Computed values

CuCd2ZnO4 [P3m1, trigonal] by MACE-MPA-0 (machine-learned potential) => arithmetic mean of the Voigt and Reuss shear moduli 20.17 GPa, modulus of elasticity (Hill average) 56.87 GPa, elastic stiffness coefficient c11 130.2 GPa, elastic stiffness coefficient c12 87.57 GPa, elastic stiffness coefficient c13 87.95 GPa, elastic stiffness coefficient c33 162.7 GPa
MnCoSb2As2 [Pm, monoclinic], pressurized to 8 GPa by DFT-LDA => average DOS within approximately ±0.2 eV of the Fermi level 0.633 states/eV per atom, near-E_F spin polarization -46.38 %, largest local magnetic moment (spin contribution) 0.664 μB
W3Ta5 [P2/m], +4.5% shear strain between [001] and [010] by RPBE => average DOS within approximately ±0.2 eV of the Fermi level 0.773 states/eV per atom
Pd2LiBi [Pm-3m, cubic] by DFT-LDA => average DOS within approximately ±0.4 eV of the Fermi level 0.386 states/eV per atom